Calculated properties

Ge2 Ni1 Sr1 (Cmcm, no. 63), (001) face, 4.2 Å thick film by LDA → WF 3.12 eV
Co4 Fe1 Ni1 (P3m1, no. 156), (11-20) face, 7.4 Å thick film by HSE12 (remark: doubtful: the run may have ended in a false, metastable or unconverged electronic or spin state) → WF 4.02 eV
Ba5 Ca1, film with its surfaces parallel to the (10-10) planes, ~13 Å thick ({11-20} of the parent hexagonal lattice) by r2SCAN (remark: doubtful: the cells may differ in a second way, such as a distortion that only some of them made, so their differences needn't come from the stated change) → WF 2.31 eV
AgSn5 (Cmmm), (010) surface, 22.0 Å film by PBEsol → WF 4.16 eV
Ag2 Cu7 (R-3, no. 148), (11-20) face, 9.1 Å thick film by LDA (remark: doubtful: the k-mesh, or the interpolation on it, may be too coarse) → WF 4.89 eV
Bi1 Ca1 Pd1, film with its surfaces parallel to the (110) planes, approximately 7 Å thick by HSE12 → WF 3.62 eV
Dy1 In2 Ni1 (Cmcm, no. 63), (001) face, 3.7 Å thick film by MS-PBEl → WF 3.81 eV
In4 Ti5, film with its surfaces parallel to the (110) planes, about 7 Å thick, with lead in place of the outermost indium by rev-vdW-DF2 → WF 4.35 eV
Ag1 Ir1 Mo1 W1 (Pmma, no. 51), (100) face, 8.9 Å thick film by HSEsol → WF 4.96 eV
Fr2PtH2 (I4/mmm), (100) surface, 6.6 Å film by HSE06 → WF 2.54 eV
C2 Hf1 N1 Ti2 (P3m1, no. 156), (11-20) face, 7.8 Å thick film by r2SCAN → WF 3.51 eV
VPd5 (Cmmm), (100) surface, 5.8 Å film by PBEsol → WF 4.85 eV
MgPtSn (P-62m), (10-10) surface, 4.3 Å film by r²SCAN+D3(BJ) (remark: doubtful) → WF 4.24 eV
WMoCrC3 (P3m1), (11-20) surface, 7.1 Å film by r²SCAN+rVV10 → WF 4.52 eV
Sn5Se4 (P21/c), (010) surface, 8.5 Å film by r2SCAN → WF 4.59 eV
Hf5PtZn4 (P4/mmm), (101) surface, 9.7 Å film by r²SCAN+D3(BJ)-ATM+SOC → WF 4.17 eV